Simulation summary

When the Na + Br system (two neutral atoms in free space) (lowest electronic state found, spin-unrestricted) is calculated with scalar-relativistic r2SCAN, the number of spin-up minus spin-down electrons with the atoms 0.2 Å apart is 4, the number of spin-up minus spin-down electrons with the atoms 0.25 Å apart is 2, the number of spin-up minus spin-down electrons with the atoms 0.3 Å apart is 2, the number of spin-up minus spin-down electrons with the atoms 0.35 Å apart is 0.00, the number of spin-up minus spin-down electrons with the atoms 0.4 Å apart is 0.00 and the number of spin-up minus spin-down electrons with the atoms 0.45 Å apart is 0.00.